formula & symmetry & theory & remark & alloy formation enthalpy from the Pm$\bar{3}$m parent compounds NiMn and CoMn [meV atom⁻¹] \\
\hline
CoNiMn$_2$ & P4/mmm, no. 123 & revTPSS & doubtful: it includes the strain energy of another functional's geometry & -10.23 \\
CoNi3Mn4 & Im-3m & RPA@PBEsol & doubtful: it includes the strain energy of another functional's geometry & -19.86 \\